Q: What does r²SCAN give for orthorhombic Cu6OF11 in Amm2?
A: The Js is 0.28 T and the degree of spin polarisation at the Fermi energy is -100 %.

Q: What does r²SCAN give for tetragonal CoPd4Cu in P4/mmm?
A: The ε2^inter(3 eV) is 10 and the ε2^inter(5 eV) is 5.4.

Task: estimate the r²SCAN result for orthorhombic Tl5SbO5 in Cmc21.
Answer: Sb–O nearest-neighbor distance 1.98 Å and Tl–O nearest-neighbor distance 2.42 Å

Task: estimate the r²SCAN result for orthorhombic Mg2GaSi in Amm2.
Answer: average volume of magnesium atoms by Bader partitioning 6.8 Å3, average volume of gallium atoms by Bader partitioning 30.1 Å3 and average volume of silicon atoms by Bader partitioning 33.0 Å3

Task: estimate the r2SCAN+rVV10 result for tetragonal Sr2Pd4InBi3 in P-4m2.
Answer: wavelength at the reflectance minimum 460 nm and reflectance at the dip 28 %

Task: estimate the r2SCAN shifted to the HSE06 gap result for Na3LiNp2N6 in C2/m.
Answer: calculated absorption edge offset above Eg 0.16 eV, photon energy hν at the 10 per micron onset of direct absorption 2.38 eV, absorption coefficient at 589 nm from direct transitions 0.00 per μm and theoretical maximum power conversion efficiency of a 0.5 μm thick solar cell from direct absorption 16.4 %

Q: What does r²SCAN give for orthorhombic TaV4Ga3 in Immm?
A: The average volume of tantalum atoms by Bader partitioning is 16.5 Å3, the average volume of vanadium atoms by Bader partitioning is 12.3 Å3 and the average volume of gallium atoms by Bader partitioning is 16.4 Å3.

Task: estimate the r²SCAN result for MnFe2Rh9 in P4/mmm.
Answer: volume 13.6 Å³ per atom

Q: What does r²SCAN give for orthorhombic Y6In5Al in Cmmm?
A: The formation energy from the elements is -0.57 eV per atom.

Q: What does r²SCAN give for HfPd5Ge in P4/mmm?
A: The 11 component of the elastic stiffness tensor in Voigt notation is 244 GPa, the 12 component of the elastic stiffness tensor in Voigt notation is 151 GPa, the 13 component of the elastic stiffness tensor in Voigt notation is 136 GPa, the 33 component of the elastic stiffness tensor in Voigt notation is 256 GPa, the 44 component of the elastic stiffness tensor in Voigt notation is 76.0 GPa and the 66 component of the elastic stiffness tensor in Voigt notation is 86.5 GPa.

Q: What does r2SCAN+rVV10 give for Ag6BrCl5 in P3m1?
A: The me* (DOS) is 0.30 m_e, the NC (300 K) is 4.1e+18 cm⁻³, the E_CB2 − E_CB1 is 0.64 eV, the effective hole mass is 1.2 m_e, the mdh* is 2.8 m_e and the valence band effective density of states Nv at 300 K is 1.2e+20 cm⁻³.

Task: estimate the r²SCAN result for cubic YScInAl in F-43m.
Answer: ε1 at 633 nm -0.94 and dielectric loss factor ε″ at 633 nm wavelength 26

Q: What does r²SCAN give for CaInSn4 in Cmmm?
A: The electric field gradient Vzz at Ca is 0.62 ×10²¹ V/m², the η of the EFG at Ca is 0.61, the absolute value of eQV_zz/h at the calcium nucleus is 0.609 MHz, the highest Ca NQR frequency is 0.125 MHz, the electric field gradient Vzz at In is 7.20 ×10²¹ V/m² and the η of the EFG at In is 0.57.

Task: estimate the r²SCAN result for tetragonal LaYCu2O2Se2 in P4mm.
Answer: valence-band separation Ev1 − Ev2 0.00 eV

Q: What does r²SCAN give for rhombohedral SrAgGa2 in R-3m?
A: The volume is 24.0 Å³ per atom.

Q: What does r²SCAN give for tetragonal Sr2Ag3Zn4In in P-4m2?
A: The ε2^inter(3 eV) is 4.3 and the ε2^inter(5 eV) is 3.7.

Q: What does HSE06 give for trigonal MgCoIO6 in P312?
A: The calculated electronic band gap is 3.87 eV.

Q: What does r2SCAN+rVV10 give for monoclinic La6As5 in C2/m (remark: metallic, and in good metals electrons carry most of the heat)?
A: The K/μ is 1.67, the speed of sound (longitudinal) is 4.23 km s⁻¹, the shear wave velocity is 2.44 km s⁻¹, the mean sound speed is 2.71 km s⁻¹, the Debye temperature θD is 255 K and the theoretical minimum κL is 0.51 W/m-K.

Task: estimate the r²SCAN result for Ir2ZnSi in Cmcm.
Answer: ε1 at 633 nm 0.19 and dielectric loss factor ε″ at 633 nm wavelength 19

Q: What does r2SCAN+rVV10 give for Ba2Rh2GeSi in P4mm?
A: The hyperbolic bandwidth is 0.01 eV and the average interband contribution to Im(ε) in the 800–2500 nm range is 22.

Q: What does r2SCAN+rVV10 give for monoclinic La3ScS6 in P21/m?
A: The electron m* (∥ b) is 0.58 m_e, the electron effective mass me* at 5° to [101] is 0.79 m_e and the electron effective mass me* at 2° to [10−1] is 1.6 m_e.

Q: What does r²SCAN give for the 193Ir Mössbauer spectrum of Ta3Rh2Ir in P4/mmm?
A: The Ir Mössbauer isomer shift with respect to iridium metal is 0.94 mm/s.

Task: estimate the r2SCAN shifted to the HSE06 gap+SOC result for monoclinic Bi2(SeO3)3 in P21/c.
Answer: photon energy hν at the 1 per micron onset of direct absorption 4.12 eV, calculated absorption edge offset above Eg 0.08 eV, photon energy hν at the 10 per micron onset of direct absorption 4.37 eV, absorption coefficient at 589 nm from direct transitions 0.00 per μm and theoretical maximum power conversion efficiency of a 0.5 μm thick solar cell from direct absorption 0.0 %

Q: What does r²SCAN give for orthorhombic LaV2O6(IO3) in Pbcm?
A: The r2SCAN Eg w/o SOC is 2.83 eV.

Task: estimate the HSE06 result for monoclinic TiCl3 in C2/m.
Answer: largest unsigned sphere-projected magnetic moment among titanium sites 0.81 μB

Task: estimate the r2SCAN+rVV10 result for monoclinic Tl2Pb2Se3 in C2/m.
Answer: effective hole mass parallel to b 0.17 m_e, mh* at 2° from [101] 0.24 m_e and effective hole mass along a direction tilted 20° from the c axis 0.36 m_e

Task: estimate the r²SCAN result for tetragonal Na2NbPN4 in I-4.
Answer: formation energy from the elements -0.86 eV per atom

Task: estimate the r2SCAN+rVV10 result for monoclinic AgCdCl4 in P21/c.
Answer: volume 24.0 Å³ per atom

Task: estimate the r²SCAN result for tetragonal NiPt4 in I4/m.
Answer: ρ 19.2 g/cc

Task: estimate the r²SCAN result for tetragonal Fe2TiIn in P4/mmm.
Answer: D(EF) 0.83 per eV per atom

Task: estimate the r²SCAN result for orthorhombic LaCo2Al3 in Cmcm.
Answer: maximum spin moment within an atomic sphere 1.26 μB

Task: estimate the r²SCAN result for Sc3Ag2Sn4 in C2/m.
Answer: 46 component of the elastic stiffness tensor in Voigt notation 0.4 GPa